* Zn-Al-Bi compound Zn6AlBi (space group R-3m, No. 166): DFT (LDA) DOS within ~0.2 eV of EF 0.359 states/eV per atom
* TaTi3Si2Ge2 (space group Pmmm, No. 47), +4.5% uniaxial strain along [010]: DFT-PBEsol DOS within ~0.2 eV of EF 0.632 states/eV per atom